{"compound": "fragmentation of surface-bound CNC(CH2)NC into surface-bound CH2CNC and CN on the (0001) face of ruthenium initially covered by 3.9 CN/nm²", "system": "simulation cell of 1.02 nm² in the surface plane", "method": "optB88-vdW//rev-vdW-DF2", "remark": "the same calculation in rev-vdW-DF2 missed its lab check on clean surfaces' barriers; the layer rearranges into a higher form than its reference, and a lower one may exist", "activation barrier from the adsorbed reactant [eV]": 1.13, "reverse activation barrier from the separately adsorbed products [eV]": 0.54}
{"compound": "the reaction CH3Cl* → CH3* + Cl* on Al-terminated Al3Ti(110)", "method": "RPBE//rev-vdW-DF2", "activation barrier from the adsorbed reactant [eV]": 0.88, "energy of the transition state relative to the gas-phase reactant [eV]": 0.93}
{"compound": "reaction Ti(CH3CH(CH2)CH3)CpCl2* → Ti(CH3C(CH2)CH3)CpCl2* + H* on Al-terminated γ-TiAl(110)", "method": "rev-vdW-DF2", "remark": "this method missed its lab check; the barrier may be too low, as DFT didn't follow the whole path; the barrier may be far too high, as the path may not begin at the reactant's lowest pose", "activation barrier from the adsorbed reactant [eV]": 0.96}
{"compound": "the reaction CHCHCHCO* → CHCHCH* + CO* on Rh(211)", "method": "RPBE//rev-vdW-DF2", "activation barrier from the adsorbed reactant [eV]": 0.14}
{"compound": "the reaction NH* → H* + N* on Si/Ti-terminated C54-TiSi2(131) (axes a < b < c)", "method": "optB88-vdW//rev-vdW-DF2", "remark": "the same calculation in rev-vdW-DF2 missed its lab check", "activation barrier from the adsorbed reactant [eV]": 1.64}
{"compound": "the reaction C2H5* → CH3* + CH2* on Pt(111)", "method": "RPBE//rev-vdW-DF2", "activation barrier from the adsorbed reactant [eV]": 1.81}
{"compound": "CH3CH(CH3)OH(a) → CH3C(CH3)OH(a) + H(a) on the Ni(111) facet", "method": "optB88-vdW//rev-vdW-DF2", "remark": "the same calculation in rev-vdW-DF2 missed its lab check", "activation barrier from the adsorbed reactant [eV]": 0.99, "energy of the transition state relative to the gas-phase reactant [eV]": 0.18}
{"compound": "MoOCl4(ads) → MoOCl3(ads) + Cl(ads) on Mo(321) at an O precoverage of 10.8 nm⁻²", "system": "simulation cell of 1.11 nm² in the surface plane", "method": "optB88-vdW//rev-vdW-DF2", "remark": "the same calculation in rev-vdW-DF2 missed its lab check on clean surfaces' barriers; the layer rearranges into a higher form than its reference, and a lower one may exist; it may split as it lands; the barrier may be too high, as the path starts above the reactants' lowest state", "activation barrier from the adsorbed reactant [eV]": 0.89}
{"compound": "reaction AlCpCl* → Al(Cp)* + Cl* on Al-terminated Al3Ta(110)", "method": "RPBE//rev-vdW-DF2", "activation barrier from the adsorbed reactant [eV]": 0.35}
{"compound": "the reaction Ti(N(CH3)2)2(NH)* → Ti(N(CH3)2)2N* + H* on N/Ti-terminated TiN(100)", "method": "rev-vdW-DF2", "remark": "this method missed its lab check", "activation barrier from the adsorbed reactant [eV]": 1.14}
{"compound": "reaction Al(C2H5)(EtCp)* → Al(EtCp)* + C2H5* on Al-terminated RuAl(100)", "method": "optB88-vdW//rev-vdW-DF2", "remark": "the same calculation in rev-vdW-DF2 missed its lab check", "activation barrier from the adsorbed reactant [eV]": 0.60}
{"compound": "the reaction Si(CH3)3(N(C(CH3)(NCH(CH3)2))(CH(CH3)2))* → Si(CH3)2(N(C(CH3)(NCH(CH3)2))(CH(CH3)2))* + CH3* on Cu(111)", "method": "r2SCAN+rVV10//rev-vdW-DF2", "remark": "the same calculation in rev-vdW-DF2 missed its lab check; the surface itself rearranges", "activation barrier from the adsorbed reactant [eV]": 2.12, "energy of the transition state relative to the gas-phase reactant [eV]": 1.03}
{"compound": "dissociation of SiClOCH(CH2N(CH3)2)(CH3)* into dmap* and SiCl* on the Ni-terminated δ-Ni2Si(100) surface (axes b < a < c)", "system": "dmap: 1-dimethylamino-2-propoxide", "method": "r2SCAN+rVV10//rev-vdW-DF2", "remark": "the same calculation in rev-vdW-DF2 missed its lab check; the barrier may be far too high, as the path may not begin at the reactant's lowest pose", "activation barrier from the adsorbed reactant [eV]": 0.99}
{"compound": "reaction Cu(acac)2* → Cu(CH3C(O)CHC(CH2)O)(acac)* + H* on Al-terminated θ-CuAl2(001)", "system": "acac: acetylacetonate", "method": "RPBE//rev-vdW-DF2", "remark": "a bond is so stretched that an adsorbate may be little more than its pieces; it probably has a faster way to split", "activation barrier from the adsorbed reactant [eV]": 0.73}
{"compound": "loss of one H from SiHOC(CH3)(CHC(CH3)(O))* to form SiOC(CH3)(CHC(CH3)(O))* and H* on mixed Ni/Si-terminated NiSi(111)", "method": "optB88-vdW//rev-vdW-DF2", "remark": "the same calculation in rev-vdW-DF2 missed its lab check; the saddle has no imaginary mode on a rigid slab; the saddle is mainly another motion than the bond's breaking", "activation barrier from the adsorbed reactant [eV]": 0.71}
{"compound": "Al(N(CH3)2)2F → Al(N(CH3)2)F + N(CH3)2 (all species adsorbed, CoAl(110), Al/Co termination)", "method": "rev-vdW-DF2", "remark": "this method missed its lab check; the barrier may be far too high, as the path may not begin at the reactant's lowest pose", "activation barrier from the adsorbed reactant [eV]": 0.53, "energy of the transition state relative to the gas-phase reactant [eV]": -2.06}
{"compound": "reaction N2* → 2 N* on Si-terminated tetragonal MoSi2(112) precovered with 16.9 Si per nm²", "system": "simulation cell of 1.24 nm² in the surface plane", "method": "r2SCAN+rVV10//rev-vdW-DF2", "remark": "the same calculation in rev-vdW-DF2 missed its lab check on clean surfaces' barriers; the surface itself rearranges; the layer rearranges into a lower form than its reference; the layer has a lower arrangement that the search missed; counts from the reactant's rearranged layer", "activation barrier from the adsorbed reactant [eV]": 0.56, "reverse activation barrier from the separately adsorbed products [eV]": 2.13}
{"compound": "the reaction CH2OH* → HCHO* + H* on Ir(211)", "method": "RPBE//rev-vdW-DF2", "activation barrier from the adsorbed reactant [eV]": 0.69}
{"compound": "the reaction BCl* → B* + Cl* on Co(0001)", "method": "RPBE//rev-vdW-DF2", "activation barrier from the adsorbed reactant [eV]": 1.29}
{"compound": "breakup of surface-bound C2H5 into an adsorbed CH3CH fragment and one hydrogen adatom on the scandium/silicon-terminated (010) face of ScSi (c the shortest axis, b the longest)", "method": "r2SCAN+rVV10//rev-vdW-DF2", "remark": "the same calculation in rev-vdW-DF2 missed its lab check", "activation barrier from the adsorbed reactant [eV]": 1.79}
{"compound": "MoO(NH)* decomposition to MoON* + H* over Mo/N-terminated β-Mo2N(001)", "method": "optB88-vdW//rev-vdW-DF2", "remark": "the same calculation in rev-vdW-DF2 missed its lab check", "activation barrier from the adsorbed reactant [eV]": 1.64}
{"compound": "reaction HMe-amd* → Me-amd* + H* on Al/Rh-terminated RhAl(110)", "system": "HMe-amd: N,N'-dimethylacetamidine, Me-amd: N,N'-dimethylacetamidinate", "method": "optB88-vdW//rev-vdW-DF2", "remark": "the same calculation in rev-vdW-DF2 missed its lab check", "activation barrier from the adsorbed reactant [eV]": 0.48, "energy of the transition state relative to the gas-phase reactant [eV]": -0.95}
{"compound": "*SiH4 → *SiH3 + *H on t-WSi2(112) (tetragonal phase, Si-terminated)", "method": "r2SCAN+rVV10//rev-vdW-DF2", "remark": "the same calculation in rev-vdW-DF2 missed its lab check", "activation barrier from the adsorbed reactant [eV]": 0.38, "energy of the transition state relative to the gas-phase reactant [eV]": 0.15}
{"compound": "the reaction CH2N* → CH2* + N* on Si-terminated ZrSi2(021) (axes c < a < b)", "method": "rev-vdW-DF2", "remark": "this method missed its lab check", "activation barrier from the adsorbed reactant [eV]": 0.83}